Task: estimate the r2SCAN result for trigonal Ce2 N2 O1 (space group P-3m1, #164).
Answer: coherence fraction κ<sub>C</sub>/(κ<sub>P</sub> + κ<sub>C</sub>) at room temperature from r2SCAN BTE calculations 8 %, κ<sub>L</sub>,max/κ<sub>L</sub>,min (r2SCAN, 300 K) 1.0, lattice thermal conductivity along the least conductive direction at room temperature (r2SCAN) 4.52 W/mK, mean phonon Γ/ω (r2SCAN, 300 K) 3.8 %, r2SCAN Boltzmann-transport lattice thermal conductivity κ<sub>l</sub> along the best-conducting direction at room temperature 4.69 W/mK and phonon MFP at 50% of cumulative κ<sub>L</sub> at room temperature from the Boltzmann transport equation with r2SCAN 10.0 nm

Q: What does Boltzmann equation in r²SCAN give for olivine-type sodium fluoroberyllate?
A: The coherence fraction κ<sub>C</sub>/(κ<sub>P</sub> + κ<sub>C</sub>) at room temperature from r2SCAN BTE calculations is 20 %, the direction-averaged lattice contribution to the thermal conductivity at room temperature from Boltzmann transport theory at the r2SCAN level is 2.56 W/mK, the κ<sub>L</sub>,max/κ<sub>L</sub>,min (r2SCAN, 300 K) is 1.7, the lattice thermal conductivity along the least conductive direction at room temperature (r2SCAN) is 1.84 W/mK and the mean phonon Γ/ω (r2SCAN, 300 K) is 4.2 %.

Q: What does r2SCAN give for zircon-type cerium(IV) silicate?
A: The coherence fraction κ<sub>C</sub>/(κ<sub>P</sub> + κ<sub>C</sub>) at room temperature from r2SCAN BTE calculations is 3 %, the κ<sub>L</sub> anisotropy (max/min) at room temperature from the r²SCAN phonon BTE is 1.26, the lattice contribution to the thermal conductivity along the least conducting axis at room temperature, calculated by solving the BTE with the r²SCAN functional is 10.27 W/mK, the average frequency-normalised phonon linewidth at room temperature (Boltzmann transport, r2SCAN) is 1.2 %, the r2SCAN Boltzmann-transport lattice thermal conductivity κ<sub>l</sub> along the best-conducting direction at room temperature is 12.91 W/mK and the phonon MFP at 50% of cumulative κ<sub>L</sub> at room temperature from the Boltzmann transport equation with r2SCAN is 36.6 nm.

Q: What does r2SCAN give for Lu2CdS4 (space group Fd-3m)?
A: The coherence fraction κ<sub>C</sub>/(κ<sub>P</sub> + κ<sub>C</sub>) at room temperature from r2SCAN BTE calculations is 3 %, the κ<sub>L</sub> anisotropy (max/min) at room temperature from the r²SCAN phonon BTE is 1.00, the lattice contribution to the thermal conductivity along the least conducting axis at room temperature, calculated by solving the BTE with the r²SCAN functional is 7.35 W/mK, the average frequency-normalised phonon linewidth at room temperature (Boltzmann transport, r2SCAN) is 1.6 %, the r2SCAN Boltzmann-transport lattice thermal conductivity κ<sub>l</sub> along the best-conducting direction at room temperature is 7.35 W/mK and the phonon MFP at 50% of cumulative κ<sub>L</sub> at room temperature from the Boltzmann transport equation with r2SCAN is 160.9 nm.

Q: What does Boltzmann equation in r²SCAN give for orthorhombic bismuth metasilicate (space group Cmc2<sub>1</sub>, #36)?
A: The coherence fraction κ<sub>C</sub>/(κ<sub>P</sub> + κ<sub>C</sub>) at room temperature from r2SCAN BTE calculations is 23 %, the orientationally averaged κ<sub>lat</sub> at room temperature from r2SCAN is 1.93 W/mK, the κ<sub>L</sub> anisotropy (max/min) at room temperature from the r²SCAN phonon BTE is 3.02, the lattice contribution to the thermal conductivity along the least conducting axis at room temperature, calculated by solving the BTE with the r²SCAN functional is 1.04 W/mK and the average frequency-normalised phonon linewidth at room temperature (Boltzmann transport, r2SCAN) is 4.2 %.

Task: estimate the Boltzmann equation in r²SCAN result for NaIrS2 (space group P-3m1).
Answer: coherence fraction κ<sub>C</sub>/(κ<sub>P</sub> + κ<sub>C</sub>) at room temperature from r2SCAN BTE calculations 0.0 %, direction-averaged lattice contribution to the thermal conductivity at room temperature from Boltzmann transport theory at the r2SCAN level 15.54 W/mK, κ<sub>L</sub>,max/κ<sub>L</sub>,min (r2SCAN, 300 K) 8.4, lattice thermal conductivity along the least conductive direction at room temperature (r2SCAN) 2.61 W/mK and mean phonon Γ/ω (r2SCAN, 300 K) 1.2 %

Task: estimate the r2SCAN result for wurtz-stannite Li<sub>2</sub>CdGeO<sub>4</sub>.
Answer: coherence fraction κ<sub>C</sub>/(κ<sub>P</sub> + κ<sub>C</sub>) at room temperature from r2SCAN BTE calculations 4 %, κ<sub>L</sub>,max/κ<sub>L</sub>,min (r2SCAN, 300 K) 2.4, lattice thermal conductivity along the least conductive direction at room temperature (r2SCAN) 4.29 W/mK, mean phonon Γ/ω (r2SCAN, 300 K) 1.7 %, r2SCAN Boltzmann-transport lattice thermal conductivity κ<sub>l</sub> along the best-conducting direction at room temperature 10.30 W/mK and phonon MFP at 50% of cumulative κ<sub>L</sub> at room temperature from the Boltzmann transport equation with r2SCAN 63.4 nm

Q: What does Boltzmann equation in r²SCAN give for monoclinic In2 N4 Sn1 Zn1 (space group Pc, #7)?
A: The coherence fraction κ<sub>C</sub>/(κ<sub>P</sub> + κ<sub>C</sub>) at room temperature from r2SCAN BTE calculations is 0.0 %, the orientationally averaged κ<sub>lat</sub> at room temperature from r2SCAN is 45.3 W/mK, the κ<sub>L</sub> anisotropy (max/min) at room temperature from the r²SCAN phonon BTE is 1.16, the lattice contribution to the thermal conductivity along the least conducting axis at room temperature, calculated by solving the BTE with the r²SCAN functional is 42.89 W/mK and the average frequency-normalised phonon linewidth at room temperature (Boltzmann transport, r2SCAN) is 0.4 %.